## La3Cu4P4O2 (I4/mmm), neutral P vacancy (5-fold site), 26-atom cell
N12 results
density of electronic states g(E) within roughly 0.4 eV on either side of the Fermi level: 0.251 states/eV per atom

## Ni7Sn (P-6m2, #187)
DFT (r2SCAN) results
density of electronic states g(E) within roughly 0.4 eV on either side of the Fermi level: 1.123 states/eV per atom
spin polarization P close to the Fermi level: -63.37 %
highest spin magnetic moment among all atomic sites: 0.802 μB

## WRu3Si2 (P4/mmm, #123), Vac_W^0, 24-site supercell
TASK results
density of electronic states g(E) within roughly 0.4 eV on either side of the Fermi level: 0.394 states/eV per atom

## HfTaSi (Ima2, #46)
DFT (PBEsol) results
density of electronic states g(E) within roughly 0.4 eV on either side of the Fermi level: 0.509 states/eV per atom
arithmetic mean of the Voigt and Reuss shear moduli: 125.1 GPa
VRH-averaged elastic modulus E: 306.2 GPa
Voigt-Reuss-Hill Poisson ratio ν_VRH: 0.224
longitudinal sound velocity v_l (polycrystalline): 5.256 km s⁻¹
polycrystalline shear wave velocity: 3.136 km s⁻¹

## Zr2WGe2 (P4/mbm, #127), Hf_Zr, site fraction 1/12
DFT (PBEsol) results
density of electronic states g(E) within roughly 0.4 eV on either side of the Fermi level: 0.352 states/eV per atom

## monoclinic tungsten diphosphide, Cu_i^0, 36-site supercell
hybrid DFT (HSE06) results
remark: doubtful: the average over energy may be far from the value at the Fermi level itself, and can even change the other way
density of electronic states g(E) within roughly 0.4 eV on either side of the Fermi level: 0.189 states/eV per atom

## Ca3YAl8 (P3m1)
hybrid DFT (HSE06) results
density of electronic states g(E) within roughly 0.4 eV on either side of the Fermi level: 0.438 states/eV per atom

## Ca3Mg2Ag (C2/m, #12)
r²SCAN+SOC results
density of electronic states g(E) within roughly 0.4 eV on either side of the Fermi level: 0.736 states/eV per atom

## NiGe (nickel germanide) (P4/nmm, #129), Cu_Ni, site fraction 1/16
hybrid DFT (HSE06) results
density of electronic states g(E) within roughly 0.4 eV on either side of the Fermi level: 0.275 states/eV per atom

## 1T-silicon ditelluride, Al_Si, x_Al = 6.25%
rVV10 results
density of electronic states g(E) within roughly 0.4 eV on either side of the Fermi level: 0.561 states/eV per atom

## Ta4CuGa (I422, #97)
r²SCAN+rVV10 results
density of electronic states g(E) within roughly 0.4 eV on either side of the Fermi level: 0.642 states/eV per atom

## BaPdAg2In4 (R-3m, #166), Cu_Pd, site fraction 1/4
DFT (PBEsol) results
density of electronic states g(E) within roughly 0.4 eV on either side of the Fermi level: 0.409 states/eV per atom

## MnPdP (P31m), neutral P-on-Mn antisite, 27-atom cell
BLYP results
density of electronic states g(E) within roughly 0.4 eV on either side of the Fermi level: 0.617 states/eV per atom
spin polarization P close to the Fermi level: -33.20 %
net spin magnetic moment per cell: 16.31 μB
highest spin magnetic moment among all atomic sites: 2.538 μB

## Mn2IrRh2PtGa2 (P-4m2)
DFT (PBEsol) results
density of electronic states g(E) within roughly 0.4 eV on either side of the Fermi level: 0.397 states/eV per atom
spin polarization P close to the Fermi level: 34.43 %
highest spin magnetic moment among all atomic sites: 3.625 μB

## Mg14MnGa (P-6m2, #187), Ga_Mg^0 (next to 1 Ga, 10 Mg and 1 Mn), 48-site supercell
rMS-RPBEl results
density of electronic states g(E) within roughly 0.4 eV on either side of the Fermi level: 0.421 states/eV per atom
spin polarization P close to the Fermi level: -19.73 %
highest spin magnetic moment among all atomic sites: 4.031 μB

## Fe2Si (diiron silicide) (P-3m1, #164)
DFT (PBEsol) results
density of electronic states g(E) within roughly 0.4 eV on either side of the Fermi level: 0.671 states/eV per atom
spin polarization P close to the Fermi level: 22.54 %
highest spin magnetic moment among all atomic sites: 2.551 μB

## Nb2Co3Ge (P6_3/mmc, #194)
DFT (PBEsol) results
density of electronic states g(E) within roughly 0.4 eV on either side of the Fermi level: 1.181 states/eV per atom

## BaMn2Sn2 (I4/mmm, #139), Vac_Ba^0, 25-site supercell
DFT (r2SCAN) results
density of electronic states g(E) within roughly 0.4 eV on either side of the Fermi level: 0.345 states/eV per atom
net spin magnetic moment per cell: 0.000 μB
highest spin magnetic moment among all atomic sites: 3.969 μB

## TiWMo2Co12 (P-6m2, #187), Ta_Mo, site fraction 1/6
OFR2 results
density of electronic states g(E) within roughly 0.4 eV on either side of the Fermi level: 0.913 states/eV per atom

## CaCuBN (P4/nmm, #129), Vac_Cu^0, 32-site supercell
r²SCAN+D3(BJ) results
density of electronic states g(E) within roughly 0.4 eV on either side of the Fermi level: 0.267 states/eV per atom

## cubic niobium-tin, Ni_Sn, site fraction 1/8
DFT (LDA) results
density of electronic states g(E) within roughly 0.4 eV on either side of the Fermi level: 1.179 states/eV per atom

## Hf2NbTi2C5 (R-3m, #166)
hybrid DFT (HSE06) results
density of electronic states g(E) within roughly 0.4 eV on either side of the Fermi level: 0.164 states/eV per atom

## Zr2CoPd3Ge3 (Amm2)
hybrid DFT (HSE06) results
density of electronic states g(E) within roughly 0.4 eV on either side of the Fermi level: 0.451 states/eV per atom

## CuGa5 (I4/mcm, #140), Vac_Ga^0 (10-fold site), 24-site supercell
DFT (r2SCAN) results
remark: doubtful
density of electronic states g(E) within roughly 0.4 eV on either side of the Fermi level: 0.254 states/eV per atom